A defect pair of interstitial H and a C-on-O substitution (H_{i}–C_{O}) in monoclinic HfO2 (space group P21/c, #14) (charge +3, at a 3-fold site of O, C1 symmetry, local vibrational mode: the highest of 5, mainly a stretch of C-H) was studied in r2SCAN, where its fraction of the mode's kinetic energy localized on the defect's H atom equals 0.93 and its fraction of the mode's kinetic energy localized on the defect's C atom equals 0.07.
Within r2SCAN, Be on Si's site next to interstitial O in 4H-SiC (space group P63mc) (4H polytype, charge -2, Cs symmetry, local vibrational mode: the 2nd highest of 5, mostly of atoms other than the defect's O and Be) is found to have a squared amplitude of the normalized mass-weighted eigenvector on a C atom 1.87 Å from the defect Be of 0.72, a fractional contribution to the mode kinetic energy from a Si atom in the neighbourhood of the defect of 0.11 and a fraction of the mode's kinetic energy localized on the defect's Be atom of 0.03.
A defect pair of interstitial C and a Te substitutional (C_{i}–Te_{Si}) in c-Si (charge +2, C1 symmetry, local vibrational mode: the 3rd highest of 5, mostly of atoms other than the defect's C) was studied in r2SCAN, where its squared amplitude of the normalized mass-weighted eigenvector on a Si atom 1.80 Å from the defect C equals 0.02.
Interstitial H (H_{i}) in beta-Si3N4 (space group P63/m, #176) (charge +1, C3 symmetry, local vibrational mode: the highest of 3, mainly a stretch of N-H) was studied in r2SCAN, where its fraction of the mode's kinetic energy localized on the defect's H atom equals 0.92, its squared amplitude of the normalised mass-weighted eigenvector on one N atom at a distance of 1.08 Å from the defect H equals 0.07 and its angle of the mode eigenvector to the crystallographic c axis at the defect's hydrogen atom equals 0 deg.
Within r2SCAN, a defect pair of interstitial H and a C-on-O substitution (H_{i}–C_{O}) in low quartz (SiO2) (charge 0, C1 symmetry, local vibrational mode: the highest of 2, mainly a stretch of C-H) is found to have a fraction of the mode's kinetic energy localized on the defect's H atom of 0.93, a fraction of the mode's kinetic energy localized on the defect's C atom of 0.07 and an angle of the mode eigenvector to the crystallographic c axis at the defect's hydrogen atom of 75 deg.
Al on Ga's site next to interstitial H in wurtzite GaN (space group P63mc) (charge -1, Cs symmetry, local vibrational mode: the 4th highest of 6, in a phonon gap) was studied in r2SCAN, where its fraction of the mode's kinetic energy localized on the defect's Al atom equals 0.50, its squared amplitude of the normalised mass-weighted eigenvector on one N atom at a distance of 1.92 Å from the defect Al equals 0.08, its fractional contribution to the mode kinetic energy from a Ga atom in the neighbourhood of the defect equals 0.07, its squared amplitude of the normalized mass-weighted eigenvector on a Ga atom 1.83 Å from the defect H equals 0.05, its squared amplitude of the normalised mass-weighted eigenvector on one N atom at a distance of 1.93 Å from the defect Al equals 0.04 and its angle of the mode eigenvector to the crystallographic c axis at the defect's aluminum atom equals 47 deg.